DFT results

| Crystal | Symmetry | Case | Method | Remark | Result |
|---|---|---|---|---|---|
| *C2H4 → *CH2CH + *H over Pt(111) | - | - | rev-vdW-DF2 | not checked against measurements | reaction energy with each species adsorbed separately 0.05 eV |
| α-Al2O3 | R-3c | Ge on Al's site, charge 0, spin 1/2, about C3 symmetry, nucleus: Al with 6 O at 1.84 to 1.98 Å, 2.85 Å from the atom with the most spin, mean of 3 alike | DD-PBE0 on HSE06 geometries | this charge is never the stable one; the isotropic part lacks core polarization | a_iso(²⁷Al) -4.51 MHz; ²⁷Al anisotropic hyperfine constant b (A∥ = a + 2b) 0.47 MHz |
| Al | Fm-3m, #225 | interstitial N-N pair, supercell, N_sites = 108 | RPBE on rescaled r2SCAN geometries | not checked against measurements; takes r2SCAN's k-mesh correction, which is too large for this functional; the interaction reaches far, so further shells and periodic images may matter | E_b of the most stable configuration found (E_b > 0 for attraction) 0.313 eV |
| rupture of the boron–oxygen bond of B(OH)2–OSi(OH)3, a molecular model of borosilicate glass, through H3O⁺-mediated acid hydrolysis in water | - | 1 further explicit water, etchant at 1 mol/L, associative path | ωB97M-V/SMD//B3LYP-D4 | this method missed its lab check; with so few waters the separated reactants lie too high, so the etchant seems too reactive | ΔE_elec of the product complex vs. separated reactants -27.0 kJ/mol |
| elementary step Al(CH3)3Br* → Al(CH3)3* + Br* at the Al/Sc-terminated (111) surface of Al3Sc | - | - | RPBE//rev-vdW-DF2 | this method puts whole depositions too far uphill; an adsorbate has partly split | reaction energy with each species adsorbed separately -0.25 eV |
| SiMe3(OMe) adsorbed on TiN(111), with a full layer of NH in the places of the next N | - | coverage 1.08 per nm², intact | r2SCAN+rVV10 | an idealized termination | substrate deformation energy E_def,sub 0.03 eV; E_def(adsorbate) 0.00 eV; interaction term of the adsorption energy, with adsorbate and surface in their deformed geometries -0.56 eV; nonlocal correlation contribution to the adsorption energy (dispersion) -0.39 eV |
| HfZrO4 | P2_1, #4 | Ge_{Zr} defect, chemically ordered alloy | DD-RSH-CAM | the carriers may be the host's own; a charge may not be stable | q_max (stable charge states) 2 e |
| Zn–In pair (neutral atoms, isolated) | - | lowest-lying state found, measured from the free-atom dissociation limit | scalar-relativistic r2SCAN | not checked against measurements | potential energy of interaction with the atoms 0.3 Å apart 9109.6 eV; potential energy of interaction with the atoms 0.35 Å apart 6104.3 eV; potential energy of interaction with the atoms 0.4 Å apart 4271.0 eV; potential energy of interaction with the atoms 0.45 Å apart 3071.1 eV; potential energy of interaction with the atoms 0.5 Å apart 2188.1 eV; potential energy of interaction with the atoms 0.6 Å apart 1167.8 eV |